formula & symmetry & system & functional & result \\
\hline
HfMnCoRh & F-43m & -0.5% uniaxial strain along [001] & r2SCAN & mass density 11.06 g/cm³; mean NN distance 2.681 Å; smallest first-neighbour distance of hafnium 2.681 Å; maximum first-shell bond length around hafnium 2.681 Å; ⟨ε$_{⊥}$⟩ 0.197 % \\
Zn$_{5}$Te$_{2}$SSe$_{2}$ & P1 & P1 order with 61% unlike pairs & r2SCAN & mass density 5.294 g/cm³; mean NN distance 2.439 Å; length of lattice vector a 7.086 Å; b-axis length 7.086 Å; cell length c 10.83 Å \\